DFT results

La2MgPd3As4 (P-4m2) by DFT-r2SCAN → reflectance at a wavelength of 450 nm 45 %, reflectance at a wavelength of 550 nm 45 %, reflectance at a wavelength of 633 nm 44 %, reflectance at a wavelength of 650 nm 43 %
La5PdSe4 (I4/mmm) by r2SCAN+rVV10 (remark: metallic, and in good metals electrons carry most of the heat) → B/G 2.24, longitudinal speed of sound 4.21 km s⁻¹, transverse sound velocity 2.22 km s⁻¹, average sound speed v_avg 2.49 km s⁻¹, Debye temperature (ΘD) 243 K, minimum lattice thermal conductivity κ_min 0.52 W/(m·K)
Heusler HoCu2In by DFT-r2SCAN → real part of the relative permittivity at 633 nm 1.7, ε2 at 633 nm 16
NiCr5O9 (P-3) by r2SCAN+U shifted to the HSE06 gap → refractive index at 589 nm (E ⊥ c) 2.71, RI at 589 nm (along c) 2.58
LiCrF4 (P21/c, no. 14) by r2SCAN+U → volume per atom 11 Å³/atom
Pd8Sn (I4/mmm, no. 139) by DFT-r2SCAN → unscreened Drude plasma frequency ħω_p 5.52 eV, minimum Drude plasma frequency over polarization directions 5.30 eV, Q_LSP (−ε′/ε″) at 633 nm 0.64, fraction of incident sunlight absorbed by an opaque specimen 30 %, light transmittance τv of a 10 nm layer 25 %, mean imaginary part of the interband dielectric function from 800 to 2500 nm 43
LiOsCl6 (C2/m, no. 12) by r2SCAN+rVV10 → volume per atom 23 Å³/atom
BaSr3S4 (P4/mmm, no. 123) by r2SCAN+rVV10 → slope of Eg versus pressure -40.0 meV/GPa, theoretical slope of Eg versus the natural logarithm of volume 2.07 eV, theoretical aV (lowest direct gap) 2.07 eV, bulk modulus (K) 51.8 GPa